Within LDA, Ge2SSe [Amm2] is found to have a V/N of 20 Å³ per atom.
Within PBEsol, CuPt-ordered In0.5Ga0.5Sb is found to have a V/N of 32 Å³ per atom.
Within PBE, orthorhombic TbSm2FeSi2 [#62] is found to have a V/N of 23 Å³ per atom.
Within optB88-vdW, CsRbCu2Hf2N4 [I-42m] is found to have a V/N of 19 Å³ per atom.